Computed values

amorphous InGaZnO4 (cooled at 3 K/ps), Ga atom (bonded to 5 O; 2.66 Å from the defect) at interstitial H (charge +1; as a hydroxyl; nearest metals Ga at 2.3 Å, Ga at 2.7 Å, In at 2.8 Å, Zn at 2.9 Å and In at 3.0 Å); LAK on r2SCAN geometries (remark: such values missed their lab check; a learned potential made the glass; includes a lasting rearrangement of the glass); ⁷¹Ga quadrupolar coupling constant C_Q: 7.2 MHz
amorphous oxide with a metal composition of In:Ga:Zn = 2:1:2, O atom (neighbours In at 2.08 Å (which has 4 O), In at 2.10 Å (6 O), In at 2.12 Å (6 O); 3.67 Å from the defect) at interstitial H (charge -1; as H on metal; nearest metals In at 1.8 Å, Zn at 1.8 Å, In at 3.0 Å, Zn at 3.1 Å and Zn at 3.2 Å); DFT-r2SCAN (remark: not checked against measurements; a learned potential made the glass; usually not the lowest form at this charge; without the cell's charged background, about 0.2 eV higher per unit of positive charge; with the core hole its sign may differ); ΔEB(O 1s, initial state) with respect to the pristine-film O average: -0.55 eV; initial-state contribution to the O 1s binding energy shift, referenced to the same atom with no defect present: -0.62 eV
COH* -> OH* + C* at the Si-terminated tetragonal MoSi₂ (112) surface; harmonic transition-state theory on optB88-vdW//rev-vdW-DF2 (remark: the same calculation in rev-vdW-DF2 missed its lab check on barriers; the surface itself rearranges); log10 of the reverse reaction rate per site in s⁻¹ at unit coverages and 300 °C: -5.4
SiMe3(OMe) adsorbed on Mo(110), with half a layer of O in threefold hollows (2×1), coverage 0.89 per nm², reacted: split into SiC3H9 (on O) and CH3O (on Mo), 1 Si-O bond opened; rev-vdW-DF2 (remark: not checked against measurements; other products may be lower); energy change on reactive adsorption of the gas-phase molecule (negative if exothermic): -1.72 eV
TS2 of Si-N scission by H₂SO₄(aq) (silicon nitride modeled as the cluster Si(NHSiH₃)₂(OH)-NHSiH₃), 3 further explicit waters, etchant at 1 mol/L, its parts already together, associative path; at this point: H transfer; ωB97M-V/SMD//B3LYP-D4; Wiberg bond index (WBI) for the Si-N bond to the departing group: 0.42; IAO net charge q(Si) of the central atom: 1.75 e; leaving N atom charge (IAO): -0.93 e
amorphous oxide of In and Zn in the atomic ratio 1:3, O atom (bonded to 1 In and 3 Zn; 3.40 Å from the defect) at an O vacancy holding one H (charge +1; as H on metal; the missing O was bonded to 1 In and 3 Zn; nearest metals Zn at 1.9 Å, Zn at 2.0 Å, In at 2.3 Å, Zn at 2.4 Å and Zn at 3.1 Å); HSE06 on r2SCAN geometries (remark: such values missed their lab check; a learned potential made the glass); ¹⁷O quadrupolar coupling constant C_Q: 3.20 MHz
beta-Si3N4 (P63/m), Pb on Si's site, charge 0, atom: N with 3 Si at 1.76 Å, 2.9 Å from the defect; r2SCAN ΔSCF (remark: such values missed their lab check); N 1s XPS chemical shift vs. the equivalent site in the defect-free crystal: 0.29 eV; N 1s BE shift referenced to the mean over N sites in the pristine host: 0.39 eV; initial-state component of the nitrogen 1s XPS chemical shift, referenced to the same crystallographic site in the defect-free host: 0.40 eV; core-hole screening component of the nitrogen 1s XPS chemical shift vs. the same crystallographic site in the defect-free crystal: -0.11 eV
gas-phase reaction SiH3(NMe2) + H2O → SiH2(NMe2)(OH) + H2; r2SCAN-D4//PBE0-D3(BJ) (remark: not checked against measurements; the barrier from the reactants' complex may be much higher); HTS − ΣH(separated reactants) at 298 K, one step: 110.1 kJ/mol
reaction TiBr* + H* → Ti* + HBr* on Al-terminated γ-TiAl(110); optB88-vdW//rev-vdW-DF2 (remark: this method puts whole depositions too far uphill); ΔrE for separately adsorbed species: 2.61 eV
As diffusion in fcc Cu (bulk); DFT-PBEsol (remark: the same calculation in r2SCAN missed its lab check); substitutional arsenic energy relative to the most stable arsenic state there: 0.00 eV; energy of the As_Cu–V_Cu pair relative to the most stable As state there: 0.96 eV
NaCl-type ZnO with Be substituting 4.17% of the cations, unstressed, disorder represented by a single Zn₄₆Be₂O₄₈ quasirandom cell; HSE06 on r2SCAN+rVV10 geometries (remark: the same calculation in r2SCAN+rVV10 missed its lab check); relative energy with respect to the wurtzite phase: 291.6 meV per formula unit
anion dissociation (SiHBrI⁻ → SiHBr⁻ + I, gas phase); ωB97M-V//ωB97X-D3(BJ) (remark: not checked against measurements); D(0 K): 3.28 eV